DFT results

According to HISS, O_i near SiO₂/4H-SiC on the polar (0001) and (0001̄) faces (model 3) (2.8 Å into the amorphous SiO2 from interface 1, the Si face, (0001), of 4H-SiC against SiO2, bonded to 2 Si at charge 0, bonded to 2 Si at charge -2) (remark: one site in one model; the defect moves or rebonds away from this site; the same calculation in HSE06 missed its lab check) has a U_eff (q = -1) of 0.84 eV.